| Crystal | Symmetry | expt. | Theory | Remark | Result |
|---|---|---|---|---|---|
| C<sub>7</sub>H<sub>17</sub>Br<sub>2</sub>MnNO<sub>4</sub> | P2<sub>1</sub>, no. 4 | - | r²SCAN+rVV10 | - | mean Mn spin moment together with the spin it induces in its surroundings 5 Bohr magnetons |
| Hf5ZrFe4 | P4/mmm | - | DFT (r2SCAN) | - | highest spin moment in any atom-centred sphere 1.25 Bohr magnetons |
| Fe<sub>4</sub>Co<sub>3</sub> | C2/m, no. 12 | - | DFT (r2SCAN) | - | D(E<sub>F</sub>) 0.39 per eV per atom |
| CaNi<sub>3</sub>Ge<sub>2</sub> | P6<sub>3</sub>/mmc, no. 194 | - | DFT (r2SCAN) | - | Ni 3d orbital occupancy per atom 8.9; band center ε_3d − E<sub>F</sub> of occupied Ni states -1.98 eV; Ge 4s orbital occupancy per atom 1.6; band center ε_4s − E<sub>F</sub> of occupied Ge states -9.17 eV; Ge 4p orbital occupancy per atom 3.4; band center ε_4p − E<sub>F</sub> of occupied Ge states -3.45 eV |
| C<sub>10</sub>H<sub>8</sub>Cl<sub>2</sub>N<sub>2</sub>O<sub>2</sub> | Cc, no. 9 | - | r²SCAN+rVV10 | - | Bader volume averaged over C sites 8.2 Å^3; Bader volume averaged over H sites 5.2 Å^3; Bader volume averaged over O sites 17.4 Å^3; Bader volume averaged over N sites 13.4 Å^3; Bader volume averaged over Cl sites 30.4 Å^3 |
| SrMg<sub>2</sub>Bi<sub>2</sub> | P-3m1, no. 164 | - | r²SCAN+rVV10 shifted to the HSE06 gap | - | static refractive index n(0) 3.26; ion-clamped dielectric constant 10.7; refractive index at 589 nm 4.10; birefringence Δn at long wavelengths 0.033; optical birefringence at 589 nm 0.014; optical absorption edge at 1 μm⁻¹ (direct transitions only) 1.22 eV |
| ordered Bi<sub>2</sub>Te<sub>1.5</sub>Se<sub>1.5</sub> | Cm, no. 8 | - | r²SCAN shifted to the HSE06 gap + spin-orbit coupling | - | static refractive index n(0) 5.34; ion-clamped dielectric constant 28.5; refractive index at 589 nm 4.87; birefringence Δn at long wavelengths 0.861; optical birefringence at 589 nm 0.806; optical absorption edge at 1 μm⁻¹ (direct transitions only) 0.36 eV |
| Ag<sub>2</sub>Zn<sub>2</sub>TeO<sub>6</sub> | C2/m, no. 12 | - | r²SCAN shifted to the HSE06 gap | - | static refractive index n(0) 1.98; ion-clamped dielectric constant 3.91; refractive index at 589 nm 2.03; birefringence Δn at long wavelengths 0.022; optical birefringence at 589 nm 0.025; optical absorption edge at 1 μm⁻¹ (direct transitions only) 3.43 eV |
| Sr<sub>2</sub>FeWO<sub>6</sub> | P-1, no. 2 | - | r²SCAN+U | - | electron effective mass m<sub>e</sub>* along the a direction 1.0 m0; m<sub>e</sub>* at 7° from b 3.4 m0; conduction-band effective mass at 7° from the normal to the (001) plane 16 m0 |
| GdHg | Pm-3m, no. 221 | - | DFT (r2SCAN) | - | lightness (L*) 78; CIE a* 2; CIELAB b* 7; C*<sub>ab</sub> 7 |
| Sr<sub>2</sub>Cu<sub>2</sub>Ga<sub>3</sub> | C2/m, no. 12 | - | DFT (r2SCAN) | - | Bader volume averaged over Sr sites 21.8 Å^3; Bader volume averaged over Cu sites 22.5 Å^3; Bader volume averaged over Ga sites 24.7 Å^3 |
| Sr<sub>2</sub>TiSnO<sub>6</sub> | C2/m, no. 12 | - | DFT (r2SCAN) | - | average Bader charge of Sr 1.63 e; average Bader charge of Ti 2.36 e; average Bader charge of Sn 2.57 e; average Bader charge of O -1.36 e |
| Sc<sub>5</sub>O<sub>5</sub>N | C2/m, no. 12 | - | DFT (r2SCAN) | - | (ρλ)_max (worst transport axis) 20.5 ×10⁻¹⁶ Ω m² |
| MgCoNi | Amm2, no. 38 | - | DFT (r2SCAN) | - | shear modulus 61.5 GPa; Young's modulus of elasticity 159 GPa; Poisson ratio 0.29; calculated density 6.03 g cm⁻³; bulk modulus B 127 GPa; universal anisotropy index A^U 0.16 |
| Ni17Ge4Se4 | P4mm | - | r²SCAN+rVV10 | - | cell volume per atom 12.7 Å³ per atom |
| Ta2RhB2 | P4/mbm | - | DFT (r2SCAN) | - | average Bader charge of Ta 1.46 e; average Bader charge of Rh -0.88 e; average Bader charge of B -1.02 e |
| ScNiIr | Imma, no. 74 | - | DFT (r2SCAN) | - | bulk modulus B<sub>0</sub> 198 GPa |
| Sr<sub>2</sub>Zn<sub>3</sub>O<sub>5</sub> | Immm, no. 71 | - | DFT (r2SCAN) | - | K/μ 2.13; longitudinal sound velocity 5.88 km/s; transverse speed of sound 3.16 km/s; v<sub>m</sub> 3.53 km/s; Θ<sub>D</sub> 448 K; minimum lattice thermal conductivity 1.2 W m⁻¹ K⁻¹ |
| V<sub>6</sub>WMo<sub>2</sub> | Fmmm, no. 69 | - | DFT (r2SCAN) | metallic, and in good metals electrons carry most of the heat | K/μ 3.05; longitudinal sound velocity 6.01 km/s; transverse speed of sound 2.87 km/s; v<sub>m</sub> 3.23 km/s; Θ<sub>D</sub> 399 K; minimum lattice thermal conductivity 1.1 W m⁻¹ K⁻¹ |
| PuZrF6 | R-3m | - | r²SCAN+U | - | modulus of the Pu atomic spin moment with SO coupling 4.94 Bohr magnetons; total spin magnetic moment with spin-orbit coupling 5.86 μB per formula unit |
| Ti<sub>9</sub>In<sub>2</sub>Ga | P4/mmm, no. 123 | - | DFT (r2SCAN) | - | lightness (L*) 80; CIE a* 4; CIELAB b* 8; C*<sub>ab</sub> 9 |
| CeYGa3 | Cmcm | - | DFT (r2SCAN) | - | Ce 5d orbital occupancy per atom 2.1; band center ε_5d − E<sub>F</sub> of occupied Ce states -1.74 eV; Ce 4f orbital occupancy per atom 1.1; band center ε_4f − E<sub>F</sub> of occupied Ce states -0.33 eV; Y 4d orbital occupancy per atom 1.9; band center ε_4d − E<sub>F</sub> of occupied Y states -1.60 eV |
| La<sub>2</sub>RuGa<sub>12</sub> | P4/nbm, no. 125 | - | DFT (r2SCAN) | - | average Bader charge of La 1.41 e; average Bader charge of Ru -0.98 e; average Bader charge of Ga -0.15 e |
| Na<sub>4</sub>Ge<sub>2</sub>Se<sub>5</sub> | P-1, no. 2 | - | r²SCAN+rVV10 | - | effective mass of holes at an angle of 11° to [110] 1.6 m0; effective mass of holes at an angle of 20° to [10−1] 5.7 m0; effective mass of holes at an angle of 6° to [1−11] 7.1 m0 |
| CaFe<sub>2</sub>Ga | Pmma, no. 51 | - | DFT (r2SCAN) | - | Bader volume averaged over Ca sites 14.3 Å^3; Bader volume averaged over Fe sites 15.4 Å^3; Bader volume averaged over Ga sites 26.7 Å^3 |
| CuAl | Pmmn, no. 59 | CuAl (body-centred orthorhombic): Young's modulus 138 GPa; CuAl (η, C2/m): density 5.31 g/cm³ | DFT (r2SCAN) | - | shear modulus 76.8 GPa; Young's modulus of elasticity 192 GPa; Poisson ratio 0.25; calculated density 5.70 g cm⁻³; bulk modulus B 126 GPa; universal anisotropy index A^U 0.09 |
| Nb2PdSe5 | C2/m | - | DFT (r2SCAN) | - | Pd 4d PDOS at E<sub>F</sub> (states/eV/Pd atom) 0.18; Nb 4d PDOS at E<sub>F</sub> (states/eV/Nb atom) 0.70; Se 4p PDOS at E<sub>F</sub> (states/eV/Se atom) 0.15 |
| ZnAl2O4 spinel | Fd-3m | - | GW (G0W0@r²SCAN) | - | calculated min. direct gap 7.23 eV; Z factor at the valence band edge 0.81; Z<sub>CBM</sub> 0.86; calculated fundamental gap including spin–orbit effects 7.21 eV; calculated SOC-corrected minimum direct gap 7.22 eV |
| La<sub>8</sub>Sn<sub>5</sub>Bi | I-4, no. 82 | - | DFT (r2SCAN) | - | magnetic moment per atom 0.00 μB/atom |
| C<sub>10</sub>H<sub>16</sub>FeN<sub>6</sub>O<sub>2</sub> | Cc, no. 9 | - | r²SCAN+rVV10 | - | average Bader charge of Fe 1.05 e; average Bader charge of C 0.44 e; average Bader charge of O -0.54 e; average Bader charge of N -0.93 e; average Bader charge of H 0.08 e |
| Y4MgIn3 | I4/mmm | - | DFT (r2SCAN) | - | imaginary dielectric function ε<sub>2</sub> (interband only) at 0.5 eV 6.0; imaginary dielectric function ε<sub>2</sub> (interband only) at 0.75 eV 12; imaginary dielectric function ε<sub>2</sub> (interband only) at 1 eV 32; imaginary dielectric function ε<sub>2</sub> (interband only) at 1.25 eV 33; imaginary dielectric function ε<sub>2</sub> (interband only) at 1.5 eV 38; imaginary dielectric function ε<sub>2</sub> (interband only) at 2 eV 24 |
| La<sub>3</sub>Ni<sub>2</sub>Rh<sub>7</sub> | R-3m, no. 166 | - | DFT (r2SCAN) | - | (ρλ)_max (worst transport axis) 21.3 ×10⁻¹⁶ Ω m² |